First-principles data

When O vacancy in the vicinity of the a-InGa₃Zn₂O₈/a-HfO₂ interface (2.0 Å into the amorphous HfO2 from interface 2, at a site bonded to 3 Hf) is calculated with HISS (remark: one site in one model; shallow levels aren't counted; a lower structure may be missing), the stable charge across the gap of amorphous InGa3Zn2O8 is 2 e.